When a native Zr interstitial in monoclinic ZrO2 (charge -1, spin 1/2, about C1 symmetry, nucleus: Zr with 6 O at 2.13 to 2.48 Å and 2 Zr at 2.63 to 2.67 Å, part of the defect, 2.67 Å from the atom with the most spin) is calculated with r2SCAN on HSE06 geometries (remark: hardly checked against measurements for such a metal; much of the isotropic part may be the PAW potential's error; the isotropic part is numerically unsure by about 3 MHz; the orbital term is left out, and may be large; the isotropic part lacks core polarization; in a test radical the isotropic part was over 25% off the all-electron value), the isotropic ⁹¹Zr hyperfine coupling a is -82.5 MHz. We ran transition-state theory on HSE06-D3(BJ)//r2SCAN+rVV10 on the reaction Bi (second layer) + Si (top layer) → Bi (top layer) + Si (second layer) (direct exchange between the top two layers; the two bonded atoms swap places directly, with no adatom or vacancy to help) on biaxially strained (−3.0%) clean Si(001)-(2×1) (cell cross-section 2.22 nm² parallel to the surface) (remark: not checked against measurements; its electronic state is in doubt) and found that its log10 of the rate constant of crossing the barrier in s⁻¹ (from an intermediate, 400 °C) is 8.3, its log10 of the rate constant of crossing the barrier in s⁻¹ (from an intermediate, 600 °C) is 9.4, its log10 of the rate constant of crossing the barrier in s⁻¹ (from an intermediate, 800 °C) is 10.0 and its log10 of the rate constant of crossing the barrier in s⁻¹ (from an intermediate, 1000 °C) is 10.5. We ran r2SCAN+rVV10 on ZrO2:Y (Pca2₁, 6.25% cation-site substitution, 1.56% of O sites vacant for charge balance) (ε = -3% (biaxial), (001) film, Zr30Y2O63 SQS supercell, uniform P reversal, spacer and polar layers trading places) and found that its mean travel of the anions relative to the cations is 0.563 Å and its effective charge of an anion over its travel is -2.08 e. We ran r2SCAN+rVV10 on a Hf atom (in a molecule with no bond to the surface; bonded to 3 N and 5 C) of intact adsorbed HfCp(NMe2)3 on amorphous SiO2 with 4.1 OH per nm² (coverage 0.69 per nm²) (remark: one small patch, and a learned potential made the glass; the surface is metastable, as it has a lower form; at best metastable, as a reacted form is lower) and found that its shortest bond length Hf-N is 2.02 Å, its longest bond length Hf-N is 2.10 Å, its shortest bond length Hf-C is 2.50 Å, its longest bond length Hf-C is 2.52 Å and its height above the adsorbate-free surface's top heavy atom is 2.2 Å. We ran r2SCAN on a random wurtzite Zn0.833Mg0.167O alloy and found that its mean Bader charge of Zn is 1.28 e, its mean Bader charge of Mg is 1.74 e and its mean Bader charge of O is -1.36 e. We ran rev-vdW-DF2 on CH3 on F-precovered Ir(111) (13.6 F/nm²) (1.03 nm² of surface per periodic cell) and found that its shortest bond from adsorbate C to surface Ir is 2.10 Å and its C-H bond length within the adsorbate is 1.10 Å. We ran r2SCAN+rVV10 on H2S adsorbed on bare InAs(110) (coverage 0.64 per nm², intact) (remark: this method missed its lab check) and found that its adsorption energy (negative if bound) is -0.79 eV. We ran transition-state theory on optB88-vdW//r2SCAN+rVV10 on the reaction O-H* + MoCl5 → O-MoCl4* + HCl at a full inhibitor layer of dichlorodimethylsilane (bound by SiMe2Cl2 + H* → SiC2H6Cl* + HCl; 3.6 per nm²) on a-Al2O3 slab with 7.2 surface OH per nm² (1.11 nm² periodic slab, gas held at 10 Pa) (remark: not checked against measurements; from a constrained structure, not a true saddle; one patch of a glass that a learned potential made; the final products' energy is unknown; the slab has a lower form; with estimated vibrations) and found that its log10 of the net rate per site in s⁻¹, ignoring competing reactions (250 °C) is -42.4, its log10 of the net rate per site in s⁻¹, ignoring competing reactions (400 °C) is -33.5 and its log10 of the net rate per site in s⁻¹, ignoring competing reactions (550 °C) is -27.8.